Simulation summary

orthorhombic Al2Rh4NbTi [Pmm2], in the TiNbCo4Al2 lattice by r2SCAN+rVV10 -> calculated band gap 0.00 eV
orthorhombic AuCoNbY [Amm2] by r2SCAN -> mean atomic volume 18.8 Å³ per atom
SrLaGaO4 [I4mm], -1.5% biaxial strain in the (100) plane, other dimensions held by PET-MAD-S 1.6 (machine-learned potential) -> strain energy E_s 6.725 meV/atom, average in-plane stress (tensile positive) -5.643 GPa
cuprite (Cu2O), +1.5% strain applied along the [001] axis by LDA+U (remark: without LO-TO splitting) -> highest phonon wavenumber at q = 0 (without LO–TO splitting) 691 cm-1; vs expt.: unstrained Cu2O (Pn-3m): highest zone-centre phonon 79 meV (Γ4- (Γ15-) mode)
rhombohedral Sn2CGe [R3m] by PET-MAD-S 1.6 (machine-learned potential) -> ΔH_f 0.63 eV per atom
rhombohedral SnMgO3 [R3m], -2% isotropic strain within the (0001) plane by optB88-vdW -> strain energy E_s 12.22 meV/atom, average in-plane stress (tensile positive) -7.273 GPa
SiSn [P63/mmc] by PBEsol -> mean atomic volume 26.8 Å³ per atom
trigonal Al3PAsSb [P3m1] by r2SCAN -> average electron effective mass 0.34 m₀
TaPtSi [F-43m] by MACE-MPA-0 (machine-learned potential) -> frequency of the lowest Γ-point optical mode (negative values denote imaginary frequencies) 151.5 cm-1
orthorhombic TaBiSn2O6 [Pmm2] by rev-vdW-DF2 -> unit cell dimension a 3.887 angstrom, cell parameter along the b axis 7.977 angstrom, c-axis length 5.344 angstrom, crystal density 7.249 g/cm³, average nearest-neighbour interatomic distance 2.071 angstrom
cubic Ga4PN3 [P-43m], pressure: 15 GPa by LDA -> frequency of the lowest Γ-point optical mode (negative values denote imaginary frequencies) 147.2 cm-1
GeBi2Se2Te2, sheet by rVV10 -> calculated min. direct gap 0.550 eV
calcite-type VBO3, -0.5% isotropic strain within the (0001) plane by revPBE -> DOS within ~0.2 eV of E_F 0.410 states/eV per atom, spin polarisation near the Fermi level 100 %, maximum atom-resolved spin moment 1.870 μ_B
chalcopyrite ZnSiAs2, -3% isotropic strain within the (100) plane by HSE06@PBE -> calculated min. direct gap 1.459 eV; vs expt.: unstrained ZnSiAs2 (I-42d): smallest direct gap 2.13 eV (300 K, A transition, electroreflectance)
trigonal Ca3P2 [P-3m1], -1% strain applied along the [11-20] axis by GW (G₀W₀@PBE) -> calculated band gap 2.03 eV
monoclinic Pb2Si3C5 [Cm], in the Sn2Si3C5 lattice by PBE -> average nearest-neighbour interatomic distance 1.937 angstrom, mean Pb-site bond distance (CN = 4) 2.213 angstrom
tetragonal In2PAs [P-4m2] by GFN1-xTB (tight binding) -> bulk elastic modulus 60 GPa
cubic LiNaSe [F-43m], -1.5% isotropic strain within the (001) plane by PBE (remark: without LO-TO splitting) -> highest phonon wavenumber at q = 0 (without LO–TO splitting) 248 cm-1
orthorhombic Y2Se2HI [Pmm2], (010) in-plane biaxial strain of +3%, no out-of-plane cell relaxation by PET-MAD-S 1.6 (machine-learned potential) -> strain energy E_s 11.68 meV/atom, average in-plane stress (tensile positive) 2.307 GPa
tetragonal Ti2HfBa3O9 [P4mm] by vdW-DF (remark: doubtful: it includes the strain energy of another functional's geometry) -> ΔH_f -3.48 eV per atom
tetragonal NbSn2LaO6 [P4/mmm] by PBE -> mean atomic volume 16.4 Å³ per atom
hexagonal ZrSeTe [P63mc] by rVV10 -> crystal density 5.678 g/cm³, average nearest-neighbour interatomic distance 2.808 angstrom, unit cell dimension a 3.851 angstrom, c-axis length 13.56 angstrom, mean Zr-site bond distance (CN = 6) 2.850 angstrom
cubic SnCu4Mg [F-43m], -1% strain applied along the [110] axis by PET-OMat-S (machine-learned potential) -> mean atomic volume 14.6 Å³ per atom
rhombohedral Cu3HgMgS5 [R3m] by PBEsol -> crystal density 4.952 g/cm³, average nearest-neighbour interatomic distance 2.276 angstrom, unit cell dimension a 3.759 angstrom, c-axis length 47.33 angstrom, mean Cu-site bond distance (CN = 4) 2.255 angstrom